{"formula": "bcc Mo bicrystal with Pd at its Σ3 (110) twist boundary", "case": "one impurity atom per 0.84 nm²", "xc": "RPBE", "remark": "only its sign in r2SCAN was checked against measurements", "solute-induced change in the work of separation per solute atom in the Rice-Wang model, solute staying where cleavage leaves it (negative = embrittling) [eV]": -0.80}
{"formula": "Ni solute atom at the [001] symmetric tilt Σ5 (310) grain boundary in face-centred cubic Cu", "case": "one impurity atom per 0.81 nm²", "xc": "RPBE", "remark": "only its sign in r2SCAN was checked against measurements", "Rice-Wang change in work of separation per solute atom, solute at its most stable site on either fracture surface (negative if embrittling) [eV]": -0.01}